Computed values

Crystal; Symmetry; System; Functional; Remark; Result
Ir2CoAl; P3m1; -; PBEsol; -; net magnetization 0.27 μB per atom
K2 Li1 Sb1; Cmcm, #63; -; HSE06; -; "theoretical maximum gap around the Fermi energy 1.364 eV; theoretical energy gap between occupied and unoccupied states 1.364 eV"
HgZn2CdS4; Pm; -; vdW-DF3-opt1; -; ΔHf -0.64 eV per atom
Ge2 Hf2 Ti1; P4/mbm, #127; -; SevenNet-l3i5 (machine-learned potential); -; lowest optical-branch frequency at the BZ center (negative for an imaginary mode) 66.46 1/cm
Al1 Fe2 Hf1; Immm, #71; -; OFR2; -; net magnetization 0.23 μB per atom
wurtzite-derived beryllium silicon nitride; -; -; DD-r²SCANH; -; "theoretical maximum gap around the Fermi energy 7.534 eV; theoretical energy gap between occupied and unoccupied states 7.534 eV"
RhAs3; Im-3; Fe substituting for Rh, 1 in 8; HSE06; -; theoretical energy gap between occupied and unoccupied states 0.000 eV
ordered In0.5Ga0.5S0.5Se0.5; P3m1, #156; two-dimensional crystal, 2 monolayers; HSE06+D3; -; cleavage energy 0.20 J/m²
Br1 Ca1 H1 S1 (11-20); P6_3mc, #186; thickness t = 8.7 Å; HSE06; -; γ_surf 0.29 J/m²
Ca1 In2 O6 Ti1; R3, #146; -; WC; -; "theoretical maximum gap around the Fermi energy 2.680 eV; theoretical energy gap between occupied and unoccupied states 2.680 eV"
C2 Hf1 N3 Ti4; R3m, #160; substitutional S impurity at the C site (SC) (next to 6 Ti), 1/8 substitution; r2SCAN; -; substitution energy E_sub 0.44 eV
CdInPS; R3m; Au substituting for Cd, 1 in 7; r2SCAN; doubtful: two programs disagree under PBEsol; mean dopant–neighbour distance over the 4 closest atoms 2.524 angstrom
Mo3S2Se4; Cm; -; MACE-MPA-0+D3(BJ) (machine-learned potential); -; "Voigt–Reuss–Hill shear modulus 41.53 GPa; VRH-averaged elastic modulus E 104.9 GPa; VRH Poisson's ratio 0.263"
O1 Sc2 Sn2 Ti2; I4/mmm, #139; substitutional F impurity at the O site (FO), 1/5 substitution; r2SCAN; -; "a 4.156 angstrom; lattice parameter c 15.05 angstrom; mean dopant–neighbour distance over the 4 closest atoms 2.181 angstrom; relative change in volume per atom 1.063 %"
Hf3 N1 Zr1; Pm-3m, #221; neutral Zr-site vacancy (VZr), cell size N_atoms = 35; PBEsol; -; average DOS within approximately ±0.4 eV of the Fermi level 0.805 states/eV per atom
ordered PtS0.75Se1.25; -; neutral S-site vacancy (VS) (site 2 of 3) in a sheet, relative to the pure elements, supercell of 36 atoms; HSE06; -; defect formation enthalpy ΔHf 2.19 eV
Br6 Ca2 Pb1; C2/m, #12; two-dimensional crystal, 2 monolayers; rVV10; -; theoretical energy gap 3.38 eV
URu2Si2; I4/mmm; (100) surface, 4.1 Å film; r2SCAN; "not the ground state; doubtful: this method may have relaxed the cell to another structure than the given one"; γ_surf 2.13 J/m²
Pd2Au2AgCu2; C2/m; (001) surface, 11.8 Å film; BEEF-vdW; -; workfunction 4.91 eV
Ag1 La1 Se3 Sr1; P2_1/m, #11; -; PBEsol; without LO-TO splitting; ω_max(Γ) 180 1/cm
CoPdSi; P4/nmm; Al substituting for Si, 1 in 8; r²SCAN+rVV10; -; substitution energy E_sub 0.43 eV
Mg3 Se2 Te1; Cc, #9; -; vdW-DF-cx; -; "theoretical maximum gap around the Fermi energy 2.305 eV; theoretical energy gap between occupied and unoccupied states 2.305 eV"
Co2 Sn1 U2; P4/mbm, #127; -; rVV10; doubtful; volume per atom 18.8 Å³/atom
ordered Mg0.2Zn0.8Se (100); I-4, #82; thickness t = 13.5 Å; BEEF-vdW; -; ionization potential (IP) 5.94 eV
Zr8NO2; -; (10-10) film, about 12 Å thick (on the ordered crystal's own axes), with S for the outermost O; r2SCAN; -; workfunction 3.19 eV
copper bismuthate (Bi2CuO4); I4/mmm, #139; (100) surface, thickness t = 7.8 Å; HISS; doubtful: it includes the strain energy of another functional's geometry; γ_surf 0.58 J/m²
Ti3Ir2NiAl3; P-62m; neutral Al-on-Ti antisite, 27-atom cell, from the pure elements; r2SCAN; -; defect formation enthalpy ΔHf 0.58 eV
TaO; Pm-3m; (110) surface, 15.8 Å film; LDA; -; average DOS within approximately ±0.2 eV of the Fermi level 0.455 states/eV per atom
Ca1 Cl6 Rb1 V1; P312, #149; -; r2SCAN; -; maximum atom-resolved spin moment 1.916 μ_B
K2MnSe2; Ibam; neutral H interstitial, 30-atom cell; PBEsol; not the ground state; "theoretical maximum gap around the Fermi energy 0.782 eV; theoretical energy gap between occupied and unoccupied states 0.782 eV"
Co6 Fe5 Si1; Immm, #71; -; PET-OMat-S (machine-learned potential); -; volume per atom 11.4 Å³/atom
In2 La1 Pd8; P-1, #2; -; PBEsol; doubtful: it relaxed to a cell whose proportions differ from the given one's by over 8%; volume per atom 16.7 Å³/atom